Computed values

first intermediate in the aqueous cleavage of the W-N bond of WO2(OH)-NHWO2OH (a cluster model of the oxidised surface of a nitride of W) by HO2⁻ (keeping its O-O bond), 3 further explicit waters, etchant at 1 mol/L, a path on which the metal first binds the new group; at this point: with the bond whole and a new group other than water on the metal | ωB97M-V/SMD//B3LYP-D4 | W-N WBO (bond to leaving group): 0.65 | intrinsic atomic orbital partial charge on the central tungsten atom: 2.00 e | IAO charge on the leaving N: -0.98 e